Crystal & System & Theory & Remark & ²⁷Al Fermi contact coupling A$_{iso}$ [MHz] & ²⁷Al anisotropic hyperfine constant b (A∥ = a + 2b) [MHz] \\
\hline
aluminum nitride & point defect C$_\text{i}$, charge 0, spin 1, about Cs symmetry, nucleus: Al with 4 N at 1.92 to 1.96 Å, 2.49 Å from the atom with the most spin & HSE06 & the ground state is unsure; the isotropic part lacks core polarization & -4.13 & 1.74 \\
theta-alumina & V$_\text{Al}$–V$_\text{O}$, charge +1, spin 1, on the Al site with 4 O at a mean 1.77 Å and the O site with 3 Al at a mean 1.83 Å, about C1 symmetry, nucleus: Al with 4 O at 1.76 to 1.79 Å, 6.04 Å from the atom with the most spin & PBEsol on HSE06 geometries & the isotropic part lacks core polarization & -6.66 & 0.43 \\